DFT results

Q: What does HSE06 give for Pb₃O₄ (lead(II,IV) oxide) (space group Pbam, #55)?
A: The net magnetization is 0.00 μB/atom.

Q: What does r2SCAN give for AuGd₁₅Ca₈O₃₂ (space group Cm, #8) (remark: the magnetic order is undecided)?
A: The net magnetization is 0.84 μB/atom.

Q: What does r2SCAN give for BaH₂ (barium hydride) (space group Fm3̄m, #225)?
A: The net magnetization is 0.00 μB/atom.

Task: estimate the r2SCAN result for CuNi₃ScThLa₂ (space group Pmm2, #25).
Answer: net magnetization 0.00 μB/atom

Q: What does r2SCAN give for Pd₃NaGe₂ (space group Imma, #74)?
A: The net magnetization is 0.00 μB/atom.

Task: estimate the r2SCAN result for Au₂Ta₃C₂ (space group P3̄m1, #164).
Answer: net magnetization 0.00 μB/atom

Q: What does r2SCAN+U+rVV10 give for Mn₃O₈Te₂ (space group C2/c, #15) (remark: the magnetic order is undecided)?
A: The net magnetization is 0.23 μB/atom.

Q: What does r2SCAN give for Rb2Ti2Nb5O10 (space group I4/mmm)?
A: The net magnetization is 0.00 μB/atom.

Q: What does r2SCAN+rVV10 give for W₂Nb₂O₁₁ (space group C2/m, #12)?
A: The net magnetization is 0.00 μB/atom.

Q: What does r2SCAN give for Zr4Ga3Si4 (space group Cmcm)?
A: The net magnetization is 0.00 μB/atom.

Task: estimate the r2SCAN result for Cu₅Ir₉Ni₄Mg₂ (space group R3m, #160).
Answer: net magnetization 0.01 μB/atom

Task: estimate the r2SCAN result for Nb₈N₉ (space group I4̄m2, #119).
Answer: net magnetization 0.00 μB/atom

Task: estimate the r2SCAN+rVV10 result for TaS₂ (tantalum(IV) sulfide) (space group Ama2, #40).
Answer: net magnetization 0.00 μB/atom

Task: estimate the r2SCAN+rVV10 result for Mg₆SbAsN₂ (space group Pmma, #51).
Answer: net magnetization 0.00 μB/atom

Q: What does r2SCAN give for Cu₂TlSe₂ (space group I4/mmm, #139)?
A: The net magnetization is 0.00 μB/atom.

Q: What does r2SCAN give for IrMnP (space group Pnma, #62)?
A: The net magnetization is 1.19 μB/atom.

Q: What does r2SCAN give for weberite strontium pyroantimonate?
A: The net magnetization is 0.00 μB/atom.

Q: What does r2SCAN+rVV10 give for AgBSe2 (space group I-42d)?
A: The net magnetization is 0.00 μB/atom.

Task: estimate the r2SCAN+D4 result for YCl₂ (yttrium dichloride) (space group P6₃/mmc, #194).
Answer: net magnetization 0.00 μB/atom

Task: estimate the r2SCAN result for CaPtGa4 (space group Cmcm).
Answer: net magnetization 0.00 μB/atom

Task: estimate the r2SCAN result for SnAlF₇ (space group Imma, #74).
Answer: net magnetization 0.00 μB/atom

Q: What does r2SCAN give for ZnV₂TiC₂ (space group P6̄m2, #187)?
A: The net magnetization is 0.00 μB/atom.

Q: What does r2SCAN give for UReB4 (space group P-6) (remark: the magnetic order is undecided)?
A: The net magnetization is 0.00 μB/atom.

Task: estimate the r2SCAN+rVV10 result for InZnSb₂Se₄S₂ (space group P2₁/m, #11).
Answer: net magnetization 0.00 μB/atom

Q: What does r2SCAN give for K₂SiO₃ (potassium metasilicate) (space group Cmcm, #63)?
A: The net magnetization is 0.00 μB/atom.

Q: What does r2SCAN+rVV10 give for orthorhombic AIS?
A: The net magnetization is 0.00 μB/atom.

Task: estimate the r2SCAN result for Mg3Sc5N7 (space group R3m).
Answer: net magnetization 0.00 μB/atom

Task: estimate the r2SCAN result for Si₁₅O₈N₁₄ (space group Pc, #7).
Answer: net magnetization 0.00 μB/atom

Task: estimate the r2SCAN+rVV10 result for In2Se (space group P-3m1).
Answer: net magnetization 0.00 μB/atom

Q: What does r2SCAN give for Bi₄O₅F₂ (space group P2₁, #4)?
A: The net magnetization is 0.00 μB/atom.

Q: What does r2SCAN+rVV10 give for Al₁₁Cs₃O₁₈ (space group P2₁/m, #11)?
A: The net magnetization is 0.00 μB/atom.

Q: What does r2SCAN give for Ba3Sc10Ru8 (space group Cmcm) (remark: the magnetic order is undecided)?
A: The net magnetization is 0.00 μB/atom.